First-principles data

rhombohedral FePd (#166); MEAM (force field); elastic modulus C44 30.84 GPa